DFT results

According to r2SCAN+rVV10, the (100) surface of tetragonal ordered HgTe0.75Se0.25 (space group P-4m2, No. 115) has a surface energy of 0.27 J/m².

According to DFT-r2SCAN, the (001) surface of CuIn2Se3I (space group Cm) (remark: may be polar) has a surface energy of 0.25 J/m².

At the DFT-r2SCAN level, the (10-11) surface of CaZn2As2 (space group P-3m1) shows a surface energy of 0.48 J/m².

At the DFT-r2SCAN level, the (211) surface of cubic GaNi3Sc4 (space group Im-3m, No. 229) (spin-paired calculation) (remark: perhaps lowered by a distortion) shows a surface energy of 1.46 J/m².